Calculated properties

## ordered Mg₀.₇₅Zn₀.₂₅Te in P-43m
DFT-HSE06 results
formation energy per atom: -0.93 eV per atom

## Ba₂Y₂O₅ in C2/m, Cr-for-Y substitution (Cr(Y))
the study of a defect (r²SCAN, against HSE06's band edges) results
defect formation energy (DFE) with E_F at the center of the band gap, under defect-favoring growth conditions: 1.52 eV

## Hf₁₂TiN₇ in R-3
DFT-r2SCAN results
shear modulus G: 71 GPa
elastic modulus: 188 GPa

## Y₂MnFeO₆ in P2₁/c
r²SCAN+U results
volumetric mass density: 5.64 g/cm^3
E_compound − E_competing phases: 8 meV per atom

## OsGa₃ in P4₂/mnm
DFT-r2SCAN results
volumetric mass density: 9.30 g/cm^3
E_compound − E_competing phases: -144 meV per atom
cohesive energy E_c: 4.45 eV per atom

## ordered CaZr₀.₂₅Ti₀.₇₅GeO₅ in P-1, vanadium-for-Ti substitution
the study of a defect in HSE06 (with r²SCAN's lattice and size correction) results
donor level below the CBM (HSE06): 2.86 eV
HSE06 acceptor ionisation energy of the defect, measured from the top of the valence band: 3.37 eV
deepest defect level from the nearest band edge (HSE06): 1.82 eV

## CdBe₄Te₅ in I-4m2
DFT-HSE06 results
computed direct band gap: 2.50 eV
computed E_g^SOC: 2.22 eV

## rock-salt MnTe in Fm-3m, (111) surface
DFT-r2SCAN results
remark: may be polar
surface energy per unit area: 1.23 J/m2

## Ag₂CdSnTe₄ in I-42m, Fe in an interstitial position (Feᵢ)
the study of a defect (r²SCAN, against HSE06's band edges) results
defect formation energy (DFE) with E_F at the center of the band gap, under defect-favoring growth conditions: 1.49 eV
interstitial formation energy at mid-gap (elemental reference): 1.32 eV

## LaAg(CO₃)₂ in Pmc2₁
PBE0 results
computed direct band gap: 5.02 eV
computed E_g^SOC: 4.99 eV
volumetric mass density: 4.84 g/cm^3
E_compound − E_competing phases: 26 meV per atom

## Zr₅RuSb₃ in P6₃/mcm, (21-30) slab
DFT-r2SCAN results
work function: 3.89 eV

## Hf₄CN in Imma
DFT-r2SCAN results
volume per atom: 15.8 Å^3/atom